LaPtAlGe (Cmcm) (-2% uniaxial strain along [010]) was studied in PBEsol, where its electronic density of states near the Fermi level (within about 0.2 eV) equals 0.624 states/eV per atom, its strain energy per atom equals 2.472 meV per atom and its uniaxial stress (tension positive) equals -1.908 GPa. Within PBEsol, tetragonal AlNbTi$_{2}$ (P4/mmm) (constrained to the Ti$_{2}$MoAl lattice) is found to have an electronic density of states near the Fermi level (within about 0.2 eV) of 1.000 states/eV per atom, an avg. Fermi velocity v$_{F}$ of 3.428 10⁵ m/s, a G$_{Hill}$ of 60.83 GPa, a Hill-averaged Young's modulus of 161.1 GPa, an elastic tensor component C$_{11}$ of 206.6 GPa and an elastic tensor component C$_{12}$ of 144.7 GPa. rhombohedral Pb$_{2}$Ta$_{5}$C$_{3}$ (R-3m) was studied in PBEsol, where its electronic density of states near the Fermi level (within about 0.2 eV) equals 0.458 states/eV per atom. monoclinic SnLa$_{4}$SbTe$_{2}$ (P2/m) was studied in LDA, where its electronic density of states near the Fermi level (within about 0.2 eV) equals 0.325 states/eV per atom. monoclinic CdAsP (C2) (at a pressure of 1 GPa) was studied in r²SCAN, where its electronic density of states near the Fermi level (within about 0.2 eV) equals 0.292 states/eV per atom. hexagonal GaTa$_{2}$Si (P6$_{3}$/mmc) was studied in MS-PBEl, where its electronic density of states near the Fermi level (within about 0.2 eV) equals 0.531 states/eV per atom. Within SCAN, monoclinic Cu$_{2}$AgNi (P2/m) (-1% biaxial strain parallel to (100)) is found to have an electronic density of states near the Fermi level (within about 0.2 eV) of 0.491 states/eV per atom, an avg. Fermi velocity v$_{F}$ of 5.204 10⁵ m/s, a strain energy per atom of 3.555 meV per atom and an average of the two in-plane principal stresses (tension taken as positive) of -3.439 GPa. orthorhombic Al$_{4}$NP$_{2}$As (Pmm2) was studied in LDA, where its electronic density of states near the Fermi level (within about 0.2 eV) equals 0.030 states/eV per atom. Within PBEsol, tetragonal Nb$_{4}$Cr (I4/m) is found to have an electronic density of states near the Fermi level (within about 0.2 eV) of 1.233 states/eV per atom. Within r²SCAN, cubic W$_{4}$ZrHf (F-43m) is found to have an electronic density of states near the Fermi level (within about 0.2 eV) of 0.391 states/eV per atom. trigonal Eu$_{2}$SiN$_{2}$O$_{2}$ (P-3m1) was studied in TM, where its electronic density of states near the Fermi level (within about 0.2 eV) equals 1.059 states/eV per atom, its spin polarization near the Fermi level equals 99.97 % and its largest atomic spin magnetic moment equals 5.917 μ_B. Within TM, tetragonal Ga$_{7}$Pt$_{2}$Sc (I4/mmm) is found to have an electronic density of states near the Fermi level (within about 0.2 eV) of 0.272 states/eV per atom.